Simulation summary

When an O atom (neighbours Ga at 1.88 Å (which has 4 O), Ga at 1.89 Å (3 O), Ga at 1.92 Å (4 O); 3.01 Å from the defect) at an O vacancy (charge 0; the missing O was bonded to 1 In and 2 Ga; nearest metals Ga at 1.7 Å, In at 1.9 Å, Ga at 2.4 Å, In at 3.3 Å and Ga at 3.4 Å) in a-InGaZnO<sub>4</sub> cooled at a rate of 3 × 10¹² K/s is calculated with DFT-r2SCAN (remark: not checked against measurements; a learned potential made the glass; with the core hole its sign may differ), the initial-state oxygen 1s core-electron binding energy minus its mean value in the film without defects is 0.04 eV and the initial-state O 1s core-level binding energy shift relative to the same atom in the defect-free structure is -0.47 eV. When an O atom (bonded to 1 In, 1 Ga and 1 Zn; 3.89 Å from the defect) at an O vacancy (charge +2; the missing O was bonded to 2 Ga and 1 Zn; nearest metals Ga at 2.1 Å, Zn at 2.4 Å, Zn at 3.1 Å, Ga at 3.2 Å and Zn at 3.5 Å) in amorphous phase of In-Ga-Zn-O with 1:1:2 cation stoichiometry is calculated with DFT-r2SCAN (remark: not checked against measurements; a learned potential made the glass; without the cell's charged background, about 0.2 eV higher per unit of positive charge; with the core hole its sign may differ), the initial-state oxygen 1s core-electron binding energy minus its mean value in the film without defects is -0.92 eV and the initial-state O 1s core-level binding energy shift relative to the same atom in the defect-free structure is -0.15 eV. We ran DFT-r2SCAN on an O atom (bonded to 1 In, 1 Ga and 1 Zn; 3.17 Å from the defect) at an O vacancy (charge +2; the missing O was bonded to 2 In and 2 Zn; nearest metals Zn at 2.2 Å, Zn at 2.4 Å, In at 2.5 Å, In at 2.7 Å and Ga at 2.9 Å) in amorphous phase of In-Ga-Zn-O with 2:1:1 cation stoichiometry (remark: not checked against measurements; a learned potential made the glass; includes a lasting rearrangement of the glass; without the cell's charged background, about 0.2 eV higher per unit of positive charge; with the core hole its sign may differ) and found that its initial-state oxygen 1s core-electron binding energy minus its mean value in the film without defects is 0.37 eV and its initial-state O 1s core-level binding energy shift relative to the same atom in the defect-free structure is 0.25 eV. We ran DFT-r2SCAN on an O atom (bonded to 1 In and 3 Zn; 3.65 Å from the defect) at an O vacancy holding one H (charge -1; as H on metal; the missing O was bonded to 4 Zn; nearest metals Zn at 1.1 Å, Zn at 1.6 Å, Zn at 2.2 Å, Zn at 3.2 Å and Zn at 3.3 Å) in amorphous phase of In-Ga-Zn-O with 1:1:4 cation stoichiometry (remark: not checked against measurements; a learned potential made the glass; metals trap two of the electrons, and in HSE06 such forms are almost never as stable as charge +1; includes a lasting rearrangement of the glass; without the cell's charged background, about 0.2 eV higher per unit of positive charge; with the core hole its sign may differ) and found that its initial-state oxygen 1s core-electron binding energy minus its mean value in the film without defects is -0.16 eV and its initial-state O 1s core-level binding energy shift relative to the same atom in the defect-free structure is -0.03 eV.